When an interstitial Au atom in beta-Si₃N₄ (N↑ − N↓ equivalent to 0 μB at q = +1 and 1 μB at q = 0) is calculated with HSE06 + one-dimensional multiphonon theory (remark: other routes probably dominate; such values missed their lab check badly, and real capture can be far faster), the direct multiphonon capture cross-section at 150 K (hole capture at charge 0) is 2.1e-24 cm², the direct multiphonon capture cross-section at 450 K (hole capture at charge 0) is 1.7e-23 cm², the direct multiphonon capture coefficient at 300 K (hole capture at charge 0) is 4.8e-17 cm³/s and the activation energy of the capture cross-section near 300 K (hole capture at charge 0) is 0.06 eV.

We ran HSE06 + one-dimensional multiphonon theory on a vacant N site complexed with Li incorporated on the Ga sublattice in wurtzite GaN (P6₃mc, hexagonal) (N↑ − N↓ equivalent to 0 μB at q = +1 and 1 μB at q = 0) (remark: one charge is never the lowest (negative U); such values missed their lab check badly, and real capture can be far faster) and found that its direct multiphonon capture cross-section at 150 K (hole capture at charge 0) is 3.3e-16 cm², its direct multiphonon capture cross-section at 450 K (hole capture at charge 0) is 5.5e-16 cm², its direct multiphonon capture coefficient at 300 K (hole capture at charge 0) is 4.5e-09 cm³/s and its activation energy of the capture cross-section near 300 K (hole capture at charge 0) is 0.01 eV.